PET-OMat-S (machine-learned potential) gives ordered Ge0.2Si0.8C (Cm) (4 GPa) a cell volume per atom of 10.6 Å3/atom.
PET-OMAD-S+D3(BJ) (machine-learned potential) gives ordered YSc0.5Al0.5N2 (P2/m) a cell volume per atom of 11.8 Å3/atom.